compound & space group & case & theory & theoretical band gap [eV] \\
\hline
β-MoSi2 & P6222 & +3% biaxial strain in the (0001) plane, other dimensions held & HSEsol & 0.55 \\